Computed values

crystal  space group  functional  result
FeMnI4  P-42c  r2SCAN+U+rVV10  E_f -0.58 eV atom⁻¹
Ag2PtIrLa4  P2/m  r²SCAN  ε2^inter(3 eV) 9.8; ε2^inter(5 eV) 6.4
InLa3Te6  Cmc21  r2SCAN+rVV10  effective hole mass parallel to a 0.23 mₑ; hole eff. mass (c direction) 1.1 mₑ; hole effective mass along the b axis 7.6 mₑ
C4H12Cl4N2Pt  Cmce  r2SCAN+rVV10 shifted to the HSE06 gap  RI at 589 nm (along a) 1.84; refractive index along the b axis at 589 nm 1.69; RI at 589 nm (along c) 1.83
SrAl2Te4  I422  r2SCAN+rVV10  E_f -0.99 eV atom⁻¹
Ga2Y4Ge5  P2/m  r²SCAN  ρλ product along the least favorable axis 31.3 ×10⁻¹⁶ Ω m²
In6YCa  P4/mmm  r²SCAN  electric field gradient Vzz at Ca 0.33 ×10²¹ V/m²; EFG asymmetry parameter η at the Ca site 0.00; absolute value of the nuclear quadrupole coupling constant of calcium 0.330 MHz; maximum calcium nuclear quadrupole resonance (NQR) frequency 0.071 MHz; electric field gradient Vzz at Y -0.90 ×10²¹ V/m²; EFG asymmetry parameter η at the Y site 0.00
In3Ca7O2  Cmmm  r²SCAN  net magnetic moment μ 0.02 μB/atom